Calculated properties

DFT (r2SCAN) predicts that Li3In3Ga2Nb4O8 (P-3, no. 147) has a ρ_calc of 6.32 g/cc, an energy relative to the most stable decomposition products of 31 meV/atom, a cohesive energy Ec of 5.26 eV per atom and a DOS(EF) of 0.08 per eV per atom.

DFT (r2SCAN) gives HfNiSb (F-43m, no. 216) a ρ_calc of 10.67 g/cc, an energy relative to the most stable decomposition products of 75 meV/atom, a cohesive energy Ec of 5.11 eV per atom and a DOS(EF) of 0.49 per eV per atom.